First-principles data

TPSS predicts that Mg₂GeZnS₄ in P4mm, No. 99 has a density of states within about 0.2 eV of the Fermi energy of 0.040 states/eV per atom.
r2SCAN meta-GGA predicts that ZrAg in P4/nmm, No. 129 (on the lattice of TiAg) (remark: doubtful) has a density of states within about 0.2 eV of the Fermi energy of 0.527 states/eV per atom and a ⟨vF⟩ of 4.288 10⁵ m/s.
r2SCAN meta-GGA gives Li₂AgSn in Fm-3m, No. 225 a density of states within about 0.2 eV of the Fermi energy of 0.279 states/eV per atom and a ⟨vF⟩ of 10.94 10⁵ m/s.
DFT (PBEsol) gives Mn3Ru3Sn2 in P4mm a density of states within about 0.2 eV of the Fermi energy of 1.022 states/eV per atom, a spin polarisation near the Fermi level of 13.02 % and a largest atomic spin magnetic moment of 2.811 μB.
optB88-vdW gives vanadyl molybdate in I4mm, No. 107 (at 5 GPa) a density of states within about 0.2 eV of the Fermi energy of 0.282 states/eV per atom.
WC gives zirconium monosilicide in Pnma, No. 62 (on the lattice of TiSi) a density of states within about 0.2 eV of the Fermi energy of 0.216 states/eV per atom.
rev-vdW-DF2 predicts that GeHfCSn in P3m1, No. 156 has a density of states within about 0.2 eV of the Fermi energy of 0.571 states/eV per atom.
r2SCAN meta-GGA gives HfRuCoNi in F-43m, No. 216 (on the lattice of TiRuCoNi) a density of states within about 0.2 eV of the Fermi energy of 0.415 states/eV per atom, a ⟨vF⟩ of 2.681 10⁵ m/s, a spin polarisation near the Fermi level of -58.93 % and a largest atomic spin magnetic moment of 1.966 μB.
DFT (PBEsol) gives Hf4N3 in I4/mmm (-0.5% biaxial strain in the (001) plane) a density of states within about 0.2 eV of the Fermi energy of 0.423 states/eV per atom, an E_strained − E_unstrained of 1.045 meV/atom and an average in-plane normal stress (+ tensile, − compressive) of -2.623 GPa.
TPSS gives Cu₃Cd₃P₄ in P-43m, No. 215 (on the lattice of Cu3Zn3P4) a density of states within about 0.2 eV of the Fermi energy of 0.432 states/eV per atom.
DFT (PBEsol) gives LaAuAl₃ in I4mm, No. 107 (at 1.5 GPa) a density of states within about 0.2 eV of the Fermi energy of 0.251 states/eV per atom.
revPBE predicts that tetragonal cesium superoxide in I4/mmm, No. 139 has a density of states within about 0.2 eV of the Fermi energy of 2.436 states/eV per atom and a ⟨vF⟩ of 0.689 10⁵ m/s.
DFT (PBEsol) predicts that CoAl₇ in Pmmm, No. 47 (+1.5% biaxial strain in the (001) plane, other dimensions held) has a density of states within about 0.2 eV of the Fermi energy of 0.370 states/eV per atom, an E_strained − E_unstrained of 5.055 meV/atom and an average in-plane normal stress (+ tensile, − compressive) of 3.489 GPa.
DFT (PBEsol) gives PtRu₃ in R-3m, No. 166 (-4.5% uniaxial strain along [1-100]) a density of states within about 0.2 eV of the Fermi energy of 1.040 states/eV per atom, a ⟨vF⟩ of 5.016 10⁵ m/s, an E_strained − E_unstrained of 50.58 meV/atom and a uniaxial stress σ (positive in tension) of -26.21 GPa.
DFT-LDA gives Cd₅SeTe₄ in I4/mmm, No. 139 (+1% uniaxial strain along [110]) a density of states within about 0.2 eV of the Fermi energy of 0.446 states/eV per atom.
DFT (PBE) gives PdHg₂Zn in Pmm2, No. 25 a density of states within about 0.2 eV of the Fermi energy of 0.323 states/eV per atom and a ⟨vF⟩ of 9.232 10⁵ m/s.
DFT (PBEsol) predicts that Hf₂Au₃Ga₃ in Amm2, No. 38 (-2.4% uniaxial strain along [001]) has a density of states within about 0.2 eV of the Fermi energy of 0.499 states/eV per atom, an E_strained − E_unstrained of 3.442 meV/atom and a uniaxial stress σ (positive in tension) of -2.594 GPa.
r2SCAN meta-GGA predicts that chromium nitride in P6₃/mmc, No. 194 has a density of states within about 0.2 eV of the Fermi energy of 0.673 states/eV per atom.
RPBE+U gives HgBa₂FeO₄ in P4/mmm, No. 123 a density of states within about 0.2 eV of the Fermi energy of 0.125 states/eV per atom, a spin polarisation near the Fermi level of 54.16 % and a largest atomic spin magnetic moment of 3.711 μB.
RPBE predicts that Nb2CSi in R-3m has a density of states within about 0.2 eV of the Fermi energy of 0.678 states/eV per atom and a ⟨vF⟩ of 4.704 10⁵ m/s.
DFT-LDA predicts that AlTiGeN in P-6m2, No. 187 (at 3 GPa) (remark: doubtful) has a density of states within about 0.2 eV of the Fermi energy of 0.293 states/eV per atom.
DFT (PBEsol) predicts that HfNbCSi in R3m, No. 160 has a density of states within about 0.2 eV of the Fermi energy of 0.644 states/eV per atom and a ⟨vF⟩ of 3.773 10⁵ m/s.
DFT (PBE) gives VNbCN in P4/mmm, No. 123 a density of states within about 0.2 eV of the Fermi energy of 0.580 states/eV per atom and a ⟨vF⟩ of 5.080 10⁵ m/s.
DFT (PBE) gives HfTa2C3 in P-3m1 (-1.5% uniaxial strain along [1-100], other dimensions held) a density of states within about 0.2 eV of the Fermi energy of 0.269 states/eV per atom, an E_strained − E_unstrained of 4.752 meV/atom and a uniaxial stress σ (positive in tension) of -9.063 GPa.